Hf2MnIr2NiAl2 in P-4m2 was studied in vdW-DF3-opt1, where its volume equals 15 Å³/atom.
The (100) surface of ScGe2 in Cmcm (7.7 Å film) was studied in DFT-LDA, where its work function equals 3.5 eV.
A Hg-for-Zn substitution (site 2 of 3) in CsCdZn3As3 in Pmm2 (1 out of 12) was studied in r2SCAN+rVV10, where its substitution energy equals 0.8 eV.
RuTlF6(11-20) in R-3m (7.7 Å slab) was studied in DFT (PBEsol), where its surface energy equals 0.1 J/m2.